We ran r²SCAN+rVV10 on the band of the Si-O stretch of OH bonded to Si (mixed with the motion of the slab's own bonds; the lower in wavenumber of 2 such; 4 modes per cell) at the reacting site before the step O-H* + SiMe3(NMe2) → O-SiMe2(NMe2)* + CH4 on a-SiO2 terminated by OH at an areal density of 4.1 nm⁻² (slab model with a cell area of 1.5 nm²) (remark: not checked against measurements; one small patch, and a learned potential made the glass) and found that its IR intensity per cell with the field normal to the surface is 270 km/mol.
We ran rev-vdW-DF2 on the band of the skeletal bend at Si bonded to C, two O and Si (mixed with the motion of the slab's own bonds; the 3rd highest in wavenumber of 3 such; one mode per cell) at the reacting site after the step Si-H* + SiPh(OMe)3 → Si-SiPh(OMe)2* + MeOH on Si(100)-(2×1), with one H on each dimer atom (1.2 nm² cell) (remark: not checked against measurements; the product may have lower forms; less sure, as it couples to atoms that were held) and found that its IR intensity per cell with the field normal to the surface is 0.6 km/mol.